{"formula": "m-hafnium(IV) oxide", "case": "nitrogen–titanium complex (N_i–Ti_Hf), charge +2, spin 1/2, about C1 symmetry, nucleus: Hf with 7 O at 2.03 to 2.43 Å, 3.23 Å from the atom with the most spin", "xc": "PBEsol on HSE06 geometries", "net spin on the atom (in its Voronoi cell) [electrons]": 0.012}